DFT results

| crystal | space group | case | experimental value | theory | calculated largest energy gap near the Fermi level [eV] | calculated E<sub>LUMO</sub> − E<sub>HOMO</sub> [eV] |
|---|---|---|---|---|---|---|
| In3GaSe3S | P3m1 | - | - | HSE06@PBE | 1.045 | 1.045 |
| gallium aluminum arsenide (GaAl<sub>5</sub>As<sub>6</sub>) | No. 156 | In substitutional on Al (InAl) (site 4 of 5), substituted fraction x = 1/15 | - | RPBE | 1.159 | 1.159 |
| Cd<sub>4</sub>Hg<sub>2</sub>SSe<sub>5</sub> | No. 156 | - | - | r2SCAN | 0.259 | 0.259 |
| pyrite-type platinum diarsenide | - | S substitutional on As (SAs), doped with 3.12% sulfur | undoped PtAs2 (Pa-3): band gap = 0.55 eV | optB88-vdW | 0.210 | 0.000 |
| hexagonal GeSb4Te7 | P-3m1 | - | GeSb4Te7 (amorphous): optical gap = 0.5 eV (film, optical transmission) | r2SCAN+rVV10 | 0.285 | 0.285 |
| Mo<sub>2</sub>S<sub>3</sub>Te | No. 156 | Se substitutional on Te (SeTe), substituted fraction x = 1/4 | - | LDA | 0.335 | 0.335 |
| potassium niobium oxide (K<sub>3</sub>NbO<sub>8</sub>) | No. 121 | neutral vacancy on the O sublattice (VO) (3-fold site), supercell of 24 atoms | - | AM05 | 2.625 | 2.625 |
| hafnium tin sulfide (HfSnS<sub>4</sub>) | No. 164 | - | - | HSE06 | 1.907 | 1.907 |